DFT results

At the HSE level, TaAu5 (P4/mmm) shows a density of states within about 0.4 eV of the Fermi level of 0.356 states/eV per atom.